DFT results

hybrid DFT (HSE06) gives cesium rubidium thallium chloride (CsRb<sub>2</sub>TlCl<sub>6</sub>) (No. 146) an incompressibility of 14 GPa.